First-principles data

Within HSE06 on r2SCAN+rVV10 geometries, Ca-doped polar orthorhombic Hf0.5Zr0.5O2 (Pca2₁) with Ca on 3.12% of cation sites and charge-compensating vacancies on 1.56% of O sites (on a (111) polar-phase template at -3% epitaxial strain, in its own energetically favored orientation, one Zr16Hf15CaO63 quasirandom configuration) (remark: not checked against measurements) is found to have a highest filled level relative to the polar Pca21 film's (aligned at the anions) of 0.00 eV and a lowest empty level relative to the polar Pca21 film's (aligned at the anions) of -0.02 eV.

Within HSE06 on r2SCAN+rVV10 geometries, antipolar orthorhombic Pbca ZrO2 with a magnesium cation fraction of 3.12% and a compensating oxygen-vacancy concentration of 1.56% of O sites (on a (111) polar-phase template at +1% epitaxial strain, in its own energetically favored orientation, one Zr31MgO63 quasirandom configuration) (remark: not checked against measurements) is found to have a highest filled level relative to the polar Pca21 film's (aligned at the anions) of -0.08 eV and a lowest empty level relative to the polar Pca21 film's (aligned at the anions) of -0.06 eV.

Within HSE06 on r2SCAN+rVV10 geometries, HfO2 with the monoclinic P21/c structure, Mg acceptors on 3.12% of the cation sublattice, O-site vacancies (1.56%) providing charge compensation (on a (001) polar-phase template at -3% epitaxial strain, in its own energetically favored orientation, one Hf31MgO63 quasirandom configuration) (remark: not checked against measurements) is found to have a highest filled level relative to the polar Pca21 film's (aligned at the anions) of -0.06 eV and a lowest empty level relative to the polar Pca21 film's (aligned at the anions) of 0.13 eV.

tetragonal (P42/nmc) ZrO2 (clamped to the polar phase's (001) plane at 0% biaxial strain, in its own lowest orientation) was studied in HSE06 on r2SCAN+rVV10 geometries (remark: not checked against measurements), where its highest filled level relative to the polar Pca21 film's (aligned at the anions) equals -0.19 eV and its lowest empty level relative to the polar Pca21 film's (aligned at the anions) equals 0.05 eV.